DFT results

RbCl3 in R-3m
functional: hybrid DFT (HSE06)
theoretical band gap: 3.77 eV

MgCd2TeO6 in No. 146
functional: DD-r²SCANH with spin-orbit coupling
theoretical band gap: 4.30 eV

ScNbGe in No. 129
functional: DFT (r2SCAN)
theoretical band gap: 0.00 eV

Cs4RbVO4 in No. 88
functional: hybrid DFT (HSE06)
theoretical band gap: 0.00 eV

HgMoO4 in No. 15
functional: hybrid DFT (HSE06)
theoretical band gap: 3.52 eV

SrMgGe in Pnma
functional: hybrid DFT (HSE06)
theoretical band gap: 0.36 eV

NaLiAu in Fmmm
functional: DFT (r2SCAN)
theoretical band gap: 0.00 eV

Rb2AgPdCl5 in No. 123
functional: hybrid DFT (HSE06)
theoretical band gap: 1.48 eV

RbTaO2(OH)2 in No. 40
functional: DFT (r2SCAN)
theoretical band gap: 3.34 eV

Ca(ClO2)2 in C2/m
functional: hybrid DFT (HSE06)
theoretical band gap: 4.16 eV

RhPdP in P-62m, no spin
functional: DFT (r2SCAN)
theoretical band gap: 0.00 eV

LaScS3 in No. 62
functional: hybrid DFT (HSE06)
theoretical band gap: 2.79 eV

Pb2CdSn2Te5 in No. 166
functional: hybrid DFT (HSE06)
theoretical band gap: 0.49 eV

Tl2GeAs2S6 in No. 147
functional: hybrid DFT (HSE06)
theoretical band gap: 1.29 eV

cristobalite-type BPO4 in I-4
functional: r²SCAN+rVV10
theoretical band gap: 8.24 eV

RbAu3Se2 in No. 164
functional: G0W0 with spin-orbit coupling
theoretical band gap: 2.01 eV

RbKPdC2 in No. 156
functional: hybrid DFT (HSE06)
theoretical band gap: 2.36 eV

CsInO2 in No. 166
functional: hybrid DFT (HSE06)
theoretical band gap: 3.61 eV

Mo2MnB2 in P4/mbm
functional: DFT (r2SCAN)
theoretical band gap: 0.00 eV

FeP2S in No. 2, NM calculation
functional: DFT (r2SCAN)
theoretical band gap: 0.10 eV

KTbGeS4 in No. 4
functional: DFT (r2SCAN)
remark: 4f levels left out
theoretical band gap: 2.87 eV

K3CuMo2O8 in No. 14
functional: hybrid DFT (HSE06)
theoretical band gap: 3.29 eV

LiH2Cl3 in No. 15
functional: hybrid DFT (HSE06)
theoretical band gap: 7.19 eV

NbBeGa2 in I4/mmm
functional: DFT (r2SCAN)
theoretical band gap: 0.00 eV

TaTc2P in Fm-3m
functional: DFT-PBE
theoretical band gap: 0.00 eV

CaIrO3-type NaZnF3
functional: hybrid DFT (HSE06)
theoretical band gap: 6.76 eV

HgBeGeSe4 in No. 82
functional: hybrid DFT (HSE06)
theoretical band gap: 1.76 eV

Cs2SnI6 in No. 225
functional: hybrid DFT (HSE06)
theoretical band gap: 0.77 eV

Li2Ba3CuAs3 in P-6m2
functional: hybrid DFT (HSE06)
theoretical band gap: 1.14 eV

Li3TiS3Br in No. 25
functional: GW (G0W0 from r²SCAN)
theoretical band gap: 2.29 eV

ZrPtP in No. 194
functional: DFT-PBEsol
theoretical band gap: 0.00 eV

PdSeO4 in No. 15, start: r²SCAN
functional: GW (G0W0 from r²SCAN)
theoretical band gap: 3.43 eV